Computed values

formula  space group  system  functional  remark  result
trigonal lanthanum aluminum silicide (LaAl2Si2)  P-3m1  (0001) in-plane biaxial strain of +3%  HSE06  -  minimum optical phonon frequency ω_min at the Γ point (imaginary modes negative) 132.2 cm^-1
1T-HfTe2  -  external pressure of 0.5 GPa  LDA  -  minimum optical phonon frequency ω_min at the Γ point (imaginary modes negative) 106.8 cm^-1
rhombohedral KBrF2  R-3m  -  PBEsol  -  minimum optical phonon frequency ω_min at the Γ point (imaginary modes negative) 97.10 cm^-1; relative permittivity εr (electronic contribution, averaged over directions) 2.226; mean long-wavelength refractive index 1.492; birefringence (ne − no) 0.220
cubic intermetallic SrCu5  F-43m  -  HSE06  -  minimum optical phonon frequency ω_min at the Γ point (imaginary modes negative) 57.56 cm^-1
MgHg4STe4  I-4m2  at 6 GPa  LDA  -  minimum optical phonon frequency ω_min at the Γ point (imaginary modes negative) -35.30 cm^-1
orthorhombic intermetallic VWRhAg  Pmmm  -  MACE-MPA-0 (machine-learned potential)  doubtful: it relaxed to a cell whose proportions differ from the given one's by over 8%  minimum optical phonon frequency ω_min at the Γ point (imaginary modes negative) -27.92 cm^-1
Sn4SSeTe2  R-3m  -  LDA  -  minimum optical phonon frequency ω_min at the Γ point (imaginary modes negative) -37.11 cm^-1
cubic zinc platinum arsenide (ZnPtAs)  F-43m  lattice fixed to that of MgPtAs  PET-OMat-S (machine-learned potential)  -  minimum optical phonon frequency ω_min at the Γ point (imaginary modes negative) 110.5 cm^-1
trigonal AgGeBi  P3m1  -  PET-OMat-S (machine-learned potential)  -  minimum optical phonon frequency ω_min at the Γ point (imaginary modes negative) 38.53 cm^-1
monoclinic copper cadmium indium sulfide (CuCdInS3)  Cm  -  HSE06  -  minimum optical phonon frequency ω_min at the Γ point (imaginary modes negative) 57.87 cm^-1
ScZr2Zn  I-4m2  -  PBEsol  -  minimum optical phonon frequency ω_min at the Γ point (imaginary modes negative) 34.03 cm^-1
monoclinic As3AlN3Sb  Cm  -  PBEsol  -  minimum optical phonon frequency ω_min at the Γ point (imaginary modes negative) -186.0 cm^-1
cubic intermetallic ScTiAl4  F-43m  lattice fixed to that of ScHfAl4  r²SCAN  -  minimum optical phonon frequency ω_min at the Γ point (imaginary modes negative) 147.9 cm^-1
tetragonal magnesium cadmium oxide (MgCdO2)  I-42d  -  r²SCAN  -  minimum optical phonon frequency ω_min at the Γ point (imaginary modes negative) 101.9 cm^-1; lattice thermal conductivity (κxx + κyy + κzz)/3 at 300 K 13.01 W/m·K; direction-averaged lattice contribution to the thermal conductivity at 300 K with every element isotopically pure 13.57 W/m·K
ScPt2Ga4  R-3m  -  SevenNet-0 (machine-learned potential)  -  minimum optical phonon frequency ω_min at the Γ point (imaginary modes negative) 48.43 cm^-1
orthorhombic rubidium calcium chloride (RbCa2Cl5)  Immm  -  HSE06  -  minimum optical phonon frequency ω_min at the Γ point (imaginary modes negative) 33.62 cm^-1